DFT results

When Ba2InO3Br (space group P4/nmm) is calculated with DFT (r2SCAN), the magnitude of the Br quadrupole coupling constant is 31.5 MHz and the highest ν_NQR(Br) is 15.7 MHz.
We ran DFT (r2SCAN) on intermetallic Pd6Cu2Ag (space group Fmmm) and found that its bare Drude plasma energy is 5.92 eV, its minimum principal-axis bare plasma energy ħω_p,min is 5.49 eV, its lowest volume plasmon energy E_p is 7.36 eV, its localised surface plasmon Q factor (−ε_1/ε_2) for 633 nm light is 0.69, its solar absorptivity of the opaque material is 30 % and its visible light transmittance of a 10 nm film is 27 %.
When La3ScSn2 (space group Immm) is calculated with DFT (r2SCAN), the ε″ (interband, 3 eV) is 11 and the ε″ (interband, 5 eV) is 8.5.
We ran r2SCAN+rVV10 on KGdTe2 (space group R-3m) and found that its Weiss constant θ is -7.7 K.